Na2LiPO4 (I-4) / r2SCAN+rVV10 / static relative permittivity: 8.7
MgGa₂I₄ (C2/m, #12) / r2SCAN+rVV10 / static relative permittivity: 15.1
2H-LiNbS2 (P63/mmc) / r2SCAN+rVV10 / static relative permittivity: 14.4
La₄O₅Cl₂ (R3̄m, #166) / r2SCAN+D4 / static relative permittivity: 14.3